First-principles data

MnAlB (C2/m) was studied in PET-OMat-S (machine-learned potential), where its ΔE_f equals -0.31 eV atom⁻¹.
Within DFT (PBEsol), CoFe₂Si (Fm3̄m) is found to have a ΔE_f of -0.30 eV atom⁻¹.